- AlCu [Pm3̄m]: r2SCAN volumetric mass density 5.824 g/cc, mean nearest-neighbour (NN) spacing 2.559 angstrom, a-axis length 2.955 angstrom, shortest Cu nearest-neighbor distance 2.559 angstrom [experiment: AlCu (η, C2/m): density = 5.31 g/cm³]
- GeSb2S4 [I-4m2]: rev-vdW-DF2 volumetric mass density 4.562 g/cc, mean nearest-neighbour (NN) spacing 2.706 angstrom, a-axis length 5.472 angstrom, lattice parameter c 10.80 angstrom, shortest Ge nearest-neighbor distance 2.674 angstrom
- HfNi₄Sn [F4̄3m], +2% biaxial strain in the (001) plane: r2SCAN volumetric mass density 10.86 g/cc, mean nearest-neighbour (NN) spacing 2.539 angstrom, shortest bond length from Hf to its first coordination sphere 2.801 angstrom, largest Hf–ligand distance in the first coordination shell 2.980 angstrom, ε_⊥ (normal to the (001) plane) -2.083 %
- AgAl₃ [R3̄m]: PBE volumetric mass density 4.669 g/cc, mean nearest-neighbour (NN) spacing 2.842 angstrom, a-axis length 2.906 angstrom, lattice parameter c 27.54 angstrom, ⟨d_NN⟩ (Ag site, 6-fold coordination) 2.841 angstrom
- GeSc₄Te₇ [P3̄m1]: rev-vdW-DF2 volumetric mass density 5.428 g/cc, mean nearest-neighbour (NN) spacing 2.887 angstrom, a-axis length 4.129 angstrom, ⟨d_NN⟩ (Sc site, 6-fold coordination) 2.942 angstrom
- Sr₂ScTaO₆ [P4/mmm]: PBEsol volumetric mass density 6.256 g/cc, mean nearest-neighbour (NN) spacing 2.128 angstrom, a-axis length 4.027 angstrom, lattice parameter c 8.135 angstrom, ⟨d_NN⟩ (Sc site, 6-fold coordination) 2.050 angstrom
- PtNi2Si6 [P-3m1]: PBE volumetric mass density 6.098 g/cc, mean nearest-neighbour (NN) spacing 2.368 angstrom, a-axis length 3.939 angstrom, lattice parameter c 9.746 angstrom, ⟨d_NN⟩ (Pt site, 8-fold coordination) 2.494 angstrom
- NdRuO₃ [Pm3̄m]: PBE volumetric mass density 7.853 g/cc, mean nearest-neighbour (NN) spacing 2.143 angstrom, a-axis length 3.958 angstrom, ⟨d_NN⟩ (Ru site, 6-fold coordination) 1.979 angstrom